DFT results

1. full-Heusler Fe2TiGe (space group Fm-3m): DFT-r2SCAN density 8.18 g/cm3, cohesive energy E$_{c}$ 4.76 eV per atom
2. TaNBr (space group P21/m): r²SCAN+rVV10 density 8.02 g/cm3, cohesive energy E$_{c}$ 6.06 eV per atom, density of states at the Fermi level 0.138 per eV per atom
3. cubic Li$_{2}$PtPb (space group F$\bar{4}$3m, no. 216): DFT-r2SCAN density 10.27 g/cm3, decomposition energy (negative if stable) -30 meV per atom, cohesive energy E$_{c}$ 3.43 eV per atom, density of states at the Fermi level 0.33 per eV per atom
4. lanarkite (Pb$_{2}$O(SO$_{4}$)): DFT-r2SCAN density 6.95 g/cm3, cohesive energy E$_{c}$ 4.37 eV per atom; vs experiment: density = 6.92 g/cm³ (lanarkite, given as specific gravity)
5. TlBiF4 (space group P-1): DFT-r2SCAN density 8.31 g/cm3, decomposition energy (negative if stable) 10 meV per atom, cohesive energy E$_{c}$ 3.70 eV per atom
6. orthorhombic ScMg$_{2}$NiAl$_{2}$ (space group Cmcm, no. 63): DFT-PBE density 3.12 g/cm3, decomposition energy (negative if stable) 61 meV per atom, cohesive energy E$_{c}$ 3.50 eV per atom, density of states at the Fermi level 0.39 per eV per atom
7. BiSn2Se2I3 (space group Cmc21): r²SCAN+rVV10 density 6.08 g/cm3, decomposition energy (negative if stable) 19 meV per atom, cohesive energy E$_{c}$ 2.89 eV per atom
8. monoclinic Cr$_{2}$O$_{3}$F (space group Cc, no. 9): r²SCAN+U+rVV10 density 4.79 g/cm3, density of states at the Fermi level 0.229 per eV per atom